{"formula": "Si2CGe", "sg": "Pmn21", "case": "(100) surface, 4.9 Å film", "xc": "PBEsol", "work function [eV]": 5.0}
{"formula": "Mo1 Se1 Te1", "sg": "P3̄m1, No. 164", "case": "isolated sheet, thickness of 4 layers", "xc": "LDA", "EA [eV]": 3.9}